First-principles data

At the r2SCAN+D4 level, the (11$\bar{2}$0) face of Cd$_2$ClP [R3m, #160] (6.5 Å film) shows a surface formation energy of 0.4 J m⁻².

At the optB88-vdW level, the (110) face of Li$_3$Sb [Fm$\bar{3}$m, #225] (18.5 Å film) shows an E$_{vac}$ − E$_{VBM}$ of 4.1 eV. Experiment gives Li3Sb (α, Na3As type, P63/mmc) an ionisation energy of 3.9 eV (photoemissive threshold).

At the LDA level, the (11-20) surface of HgTiN2 [P3m1] (3.4 Å film) shows an E$_{vac}$ − E$_{VBM}$ of 4.8 eV.

At the WC level, the (110) face of L10 NiZn (11.5 Å film) shows an E$_{vac}$ − E$_F$ of 4.4 eV.

According to PBEsol, neutral $\mathrm{V_{Rh}}$ in BiRh$_2$ [Fm$\bar{3}$m, #225] (24-atom cell, Rh-rich) has an E$_f$ of 0.0 eV.

At the PBEsol level, the (10$\bar{1}$0) face of wurtzite OZn [P6$_3$mc, #186] (11.2 Å film) shows a mean nearest-neighbour (NN) spacing of 1.917 angstrom, a slab thickness d between the centres of the outermost atoms of 9.349 angstrom and a separation of the closest pair of atoms of 1.843 angstrom.

At the PBE level, the (001) face of HfO$_4$Sn [P2/c, #13] (5.3 Å film) shows a mean nearest-neighbour (NN) spacing of 2.060 angstrom, a slab thickness d between the centres of the outermost atoms of 3.641 angstrom and a separation of the closest pair of atoms of 2.054 angstrom.

At the PBE level, a 2D sheet of S$_6$Sn$_2$V [C2/m, #12] (1 layer) shows an E$_{vac}$ − E$_F$ of 5.9 eV.

According to r2SCAN, a vanadium substitutional on Ti in CHfNTi [I$\bar{4}$m2, #119] (1 in 8) has a density of states within about 0.4 eV of the Fermi energy of 0.290 states/eV per atom.

According to PBE, AlGa$_2$In$_2$P$_5$ [R3m, #160] has an a-axis length of 4.019 angstrom and a c-axis lattice parameter of 49.38 angstrom.

At the PBEsol level, RhCoPt2 [C2/m] shows an a-axis length of 8.898 angstrom, a lattice parameter b of 2.695 angstrom, a c-axis lattice parameter of 4.661 angstrom, a density ρ of 16.68 g/cm³, a mean nearest-neighbour (NN) spacing of 2.658 angstrom and an angle between the a and c axes of the conventional cell of 100.3 degrees.

At the PET-OMAD-S (machine-learned potential) level, neutral $\mathrm{V_{Al}}$ in AlAs$_2$Ga$_2$P [I$\bar{4}$m2, #119] (30-atom cell, from the pure elements) shows an E$_f$ of 3.5 eV.

According to HSE06@PBE, GeN$_4$Si$_2$ [Cc, #9] has a computed E$_g$ of 4.7 eV.

According to LDA, the (110) face of BeO$_2$Zn [I$\bar{4}$2d, #122] (4.6 Å film) has an E$_{vac}$ − E$_{VBM}$ of 6.6 eV.

At the vdW-DF-C09 level, BaMg2PbSb [Pmm2] (remark: doubtful: it includes the strain energy of another functional's geometry) shows a formation energy from the elements of -0.6 eV/atom.

At the PBEsol level, neutral $\mathrm{V_{O}}$ in CaCuO$_2$ [P4/mmm, #123] (32-atom cell) shows a maximum change in position of a host atom of 0.134 angstrom.